Computed values

SevenNet-l3i5 (machine-learned potential) gives InScO3 in R32 a K$_0$ of 163 GPa.